Simulation summary

| formula | case | theory | remark | result |
|---|---|---|---|---|
| methylated amorphous SiO2 (a model of SiOCH), with 2.8 Si-CH3 and 1.4 OH per nm², carrying the product of O-H* + Ru(dmbd)(CO)3 → O-Ru(CO)3(dmbd·H)* | reaction Ru(CO)3(dmbd·H)* + H2 → Ru(CO)2(dmbd·H)(H2)* + CO, A = 1.45 nm², P = 10 Pa | transition-state theory on ωB97M-V//r2SCAN+rVV10 | not checked against measurements; one patch of a glass that a learned potential made; the ligand could probably leave far faster unaided; the saddle may be that of another motion; the slab may have a lower form; with estimated vibrations | log10 of the rate constant from the adsorbed state in s⁻¹ at 250 °C -0.8 |
| gas-phase ion-pair dissociation e⁻ + WClBr → WBr⁺ + Cl⁻ + e⁻ | - | CCSD(T)//ωB97X-D3(BJ) | not checked against measurements; a ground state's spin is unsure | thermodynamic energy threshold E_thr at 0 K 8.74 eV |
| Si(100)-(2×1), with one F on each dimer atom | etch step (*Ge)(*Si)SiF2 + F2(g) → (*Ge)SiF3 + *SiF (F2 breaking the Si-Si back bond; once the site has reacted with 1 F2; Ge in place of one of the site's Si neighbours), 1.18 nm² cell | HSE06-D3(BJ)//r2SCAN+rVV10 | not checked against measurements | energy of reaction (infinitely separated reactants to product) -7.16 eV; reaction energy ΔE at the best site identified (product minus isolated reactants) -7.53 eV |
| N(CH3)2 adsorbed on Al/Ni-terminated NiAl(110) | A = 0.94 nm² | optB88-vdW//rev-vdW-DF2 | not checked against measurements; the surface itself rearranges; at best metastable in rev-vdW-DF2 | integral formation energy per adsorbate at 6.4 nm⁻² coverage, vs. CH4(g), NH3(g) and H2(g) 2.03 eV |